DFT results

Q: What does r²SCAN+rVV10 with HSE06 band edges give for an interstitial W atom in GaSb-I (chemical potentials referenced to the elemental phases) (remark: an unsure finite-size correction; a lower state may be missing; not checked against measurements)?
A: The midgap formation energy is 4.77 eV and the energetically most favorable charge state, Fermi level halfway between VBM and CBM is 1 e.

Task: estimate the rev-vdW-DF2//r²SCAN+rVV10 result for RuO4 adsorbed on bare W(110) (1.13 nm² cell) (remark: this method missed its lab check on desorption; a lower, reacted state exists).
Answer: non-dissociative adsorption energy (negative if bound) -8.67 eV

Q: What does HSE06 on r²SCAN geometries give for an In atom (bonded to 5 O at 2.06 to 2.32 Å) in amorphous In-Ga-Zn oxide (In:Ga:Zn = 3:1:1) (defect-free, quenched sample 1) (remark: such values missed their lab check, which had only other elements; a learned potential made the glass; the sign means little, as η is near 1)?
A: The ¹¹⁵In NMR quadrupolar coupling parameter C_Q is -220 MHz.

Task: estimate the r²SCAN+rVV10 result for antipolar orthorhombic (Pbca) HfO2 with Ti on 18.8% of the cation sites (stress-free, one quasi-random Hf26Ti6O64 cell).
Answer: volume per cation 31.92 Å3

Q: What does transition-state theory on optB88-vdW//r²SCAN+rVV10 give for MoO2Cl2 adsorbed on (2×2)-O/Ru(0001) with 1/4 ML of O at hcp sites (1.01 nm² supercell) (remark: not checked against measurements)?
A: The E_a(molecular desorption, 250 °C) in the Arrhenius rate law is 1.93 eV, the log10 of the molecular desorption rate constant in s⁻¹ at 150 °C is -5.2, the log10 of the molecular desorption rate constant in s⁻¹ at 250 °C is -0.7, the log10 of the molecular desorption rate constant in s⁻¹ at 350 °C is 2.2 and the log10 of the molecular desorption rate constant in s⁻¹ at 450 °C is 4.3.

Task: estimate the scalar-relativistic r²SCAN result for a free pair of neutral manganese and tungsten atoms (lowest state identified, negative values mean the tungsten end is negative).
Answer: μ at 0.7 Å separation 0.62 D, μ at 0.8 Å separation -0.60 D, μ at 0.9 Å separation -0.55 D, μ at 1 Å separation -0.54 D, μ at 1.1 Å separation -0.55 D and μ at 1.2 Å separation -0.52 D

Q: What does transition-state theory on r²SCAN+rVV10 give for the reaction MoO2Cl2 → MoO2Cl* + Cl* at a full inhibitor layer of 3-hexyne (bound by hexyne → C6H9* + ½ H2; 3.3 per nm²) on bare Mo(110) (1.54 nm² cell, gas at 10 Pa) (remark: not checked against measurements; from a constrained structure, not a true saddle; the adsorbed precursor is ionized, so this holds only at about one per cell; the top may be a constrained point on the way into the layer; with estimated vibrations)?
A: The Arrhenius activation energy referenced to the adsorbed state at 400 °C is 0.39 eV, the log10 A (s⁻¹), reaction from the adsorbed state, 400 °C is 11.8 and the base-10 logarithm of the unimolecular rate constant from the adsorbed state in s⁻¹ at 400 °C is 8.9.

Task: estimate the r2SCAN result for interstitial H near the interface of Si3N4 on the polar faces of Al0.25Ga0.75N (3.6 Å into the Al0.25Ga0.75N from interface 1, the metal face, (0001), of Al0.25Ga0.75N against Si3N4, bonded to 1 N at charge +1, bonded to 1 Al + 2 Ga at charge -1) (remark: one site in one model; the H stays a proton, with its electrons on the stack's own atoms; its depth differs with its charge; the same calculation in HSE06 missed its lab check).
Answer: effective correlation energy U for defect charge q = 0 -0.84 eV

Q: What does r2SCAN give for Hf on Si's site next to interstitial H in α-quartz SiO2 (P3221) (net spin 1 μB at charge 0 and 0 μB at charge -1, in a metastable form at charge -1) (remark: one charge is never the lowest (negative U); this method missed its lab check)?
A: The E(-/0) - E_VBM is 3.61 eV and the E_CBM - E(-/0) is 2.99 eV.

Q: What does r²SCAN+rVV10 give for a free-standing (111) film of 5 cation layers cut from polar orthorhombic (Pca21) HfO2 (polar axis c, with 4 × (O replaced by 2 F) on each face per 45 Å² cell) (remark: not checked against measurements)?
A: The average cation Bader charge in cation layer 1 (counted from the positive polar surface) is 2.72 e, the average cation Bader charge in cation layer 2 (counted from the positive polar surface) is 2.67 e, the average cation Bader charge in cation layer 3 (counted from the positive polar surface) is 2.67 e, the average cation Bader charge in cation layer 4 (counted from the positive polar surface) is 2.67 e and the average cation Bader charge in cation layer 5 (counted from the positive polar surface) is 2.74 e.

Task: estimate the optB88-vdW//rev-vdW-DF2 result for the elementary step H2O* + * → OH* + H* on Co(0001) (remark: not checked against measurements).
Answer: reaction energy at infinite separation of the adsorbed species -0.66 eV

Task: estimate the CCSD(T)//ωB97X-D3(BJ) result for the gas-phase protolysis Cu(Me-amd) + HI → CuI + HMe-amd (HMe-amd: N,N'-dimethylacetamidine, Me-amd: N,N'-dimethylacetamidinate) (remark: the same calculation in ωB97M-V missed its lab check on transition metals' reaction enthalpies).
Answer: ΔH_r(T = 298 K) -102.1 kJ mol⁻¹

Task: estimate the a collision-limit estimate on PBE0-D3(BJ) result for the gas-phase reaction GaMe2(NSi2H6) → GaMe2 + NSi2H6 (NSi2H6: disilylamido) (remark: not checked against measurements).
Answer: common logarithm of an upper bound on the high-pressure-limit rate constant in s⁻¹ at 200 °C -25.0, common logarithm of an upper bound on the high-pressure-limit rate constant in s⁻¹ at 300 °C -17.3 and common logarithm of an upper bound on the high-pressure-limit rate constant in s⁻¹ at 400 °C -11.9

Task: estimate the ωB97M-V/SMD//B3LYP-D4 with 12 explicit outer waters plus a DLPNO-CCSD(T) correction found without them result for the aqueous equilibrium [NbO(O2)(OH)2(H2O)2]⁻ + H2O2 ⇌ [NbO(O2)2(H2O)2]⁻ + 2 H2O (ligand, in any protonation state: peroxide) (remark: not checked against measurements, and ωB97M-V/SMD's mean absolute error on binding constants is 1.8 log units).
Answer: log_10 K (25 °C) 7.0

Q: What does harmonic transition-state theory on r²SCAN+rVV10//rev-vdW-DF2 give for the reaction CuCl* → Cu* + Cl* on Al-terminated θ-CuAl2(001) precovered with 4.1 CH3 per nm² (surface cell area 1.46 nm²) (remark: the same calculation in rev-vdW-DF2 missed its lab check on clean surfaces' barriers; the surface itself rearranges; an adsorbed atom has sunk below the surface; no saddle, as the path falls straight to the products)?
A: The log10 of the reverse rate constant in s⁻¹ at 300 °C, per site at unit coverages is 5.7.

Task: estimate the LDA result for tetragonal P42/nmc ZrO2 with C substituting 6.25% of the cations (stress-free, Zr30C2O64 SQS supercell, one configuration) (remark: the same calculation in r2SCAN+rVV10 missed its lab check; the tetragonal cell is distorted, and is tetragonal only on average).
Answer: energy referenced to the polar Pca21 structure 2.8 meV per formula unit

Q: What does ωB97M(2)//PBE0-D3(BJ) give for the gas-phase reaction Pt(MeCp)HMe2 → Pt(MeCp)Me + CH4 (remark: not checked against measurements; a ground state's spin is unsure)?
A: The 298 K reaction enthalpy is 107.2 kJ mol⁻¹.

Q: What does HSE06 give for polar orthorhombic (Pca21) ZrO2 with Nb on 6.25% of the cation sites and N on 3.12% of the anion sites (stress-free, Zr30Nb2O62N2 SQS supercell, one configuration) (remark: not checked against measurements)?
A: The Hill-averaged bulk modulus is 201 GPa and the Hill average of the shear modulus, μ_H is 107 GPa.

Task: estimate the optB88-vdW//rev-vdW-DF2 result for the reaction SiH3N(CH3)2* → N(CH3)2* + SiH3* on Si-terminated IrSi(011) (axes b < a < c) precovered with 3.8 PF3 per nm² (surface cell area 1.57 nm²) (remark: the same calculation in rev-vdW-DF2 missed its lab check on clean surfaces' barriers; only an estimate, as no saddle converged; the clean surface's value is doubtful; it binds differently on the clean surface).
Answer: ΔE_a,app (covered − clean), with gas-phase reference states 1.76 eV

Q: What does r2SCAN give for a Zn atom (bonded to 4 O; 3.13 Å from the defect) at interstitial H (charge -1; as a hydroxyl; nearest metals Ga at 2.4 Å, Ga at 2.4 Å, Zn at 2.6 Å, Zn at 3.1 Å and Zn at 3.1 Å) in InGaZnO4 with an amorphous structure (remark: such values missed their lab check; a learned potential made the glass; metals trap two of the electrons, and in HSE06 such forms are almost never as stable as charge +1; includes a lasting rearrangement of the glass)?
A: The ⁶⁷Zn quadrupole coupling C_Q (eQV_zz/h) is 26.6 MHz and the EFG asymmetry parameter η is 0.70.

Task: estimate the CCSD(T)//PBE0-D3(BJ) result for the gas-phase reaction Si(iPr)Cl3 → SiHCl3 + propene (remark: not checked against measurements).
Answer: 298 K reaction enthalpy 132.2 kJ mol⁻¹

Task: estimate the HSE06 on r²SCAN geometries result for a Ga atom (with a share of the trapped electrons; neighbours O at 1.86, 1.91 and 1.95 Å; nearest metal In at 2.60 Å; 2.54 Å from the defect) at an O vacancy holding one H (charge -1; as H on metal; the missing O was bonded to 2 In, 1 Ga and 1 Zn; nearest metals In at 2.0 Å, Zn at 2.0 Å, Ga at 2.5 Å, In at 2.6 Å and Zn at 3.1 Å) in amorphous indium gallium zinc oxide with an atomic ratio of In:Ga:Zn = 1:3:6 (remark: such values missed their lab check; a learned potential made the glass; the structure isn't a minimum in HSE06; metals trap two of the electrons, and in HSE06 such forms are almost never as stable as charge +1; includes a lasting rearrangement of the glass; the sign means little, as η is near 1).
Answer: gallium-71 quadrupolar coupling C_Q -21.8 MHz and EFG asymmetry parameter η 0.94

Q: What does ωB97M-V//r²SCAN+rVV10 give for an inhibitor layer of aniline (bound by aniline + OH* → C6H6N* + H2O) on amorphous Al2O3 with 7.2 OH per nm² (1.11 nm² cell) (remark: r2SCAN+rVV10 missed its lab check on layers' densities and losses; one patch of a glass that a learned potential made; the full layer is unfavourable at 200 °C and 100 Pa; the slab has a lower form)?
A: The ΔE_rxn per added molecule, 3.6 → 4.5 nm⁻² is 0.34 eV and the ΔE_rxn per added molecule, 4.5 → 5.4 nm⁻² is 1.57 eV.

Task: estimate the RPBE ΔSCF on r²SCAN+rVV10 geometries result for a B atom (bonded to 4 H and B) of intact adsorbed B2H6 on bare RuAl(110) (coverage 1.00 per nm²) (remark: its lab check passed, but had no case like this; at best metastable, as a reacted form is lower; a charge-transfer final state, so the main line may lie higher).
Answer: B 1s XPS peak position on a Fermi-referenced binding-energy scale calibrated with one measured line 189.83 eV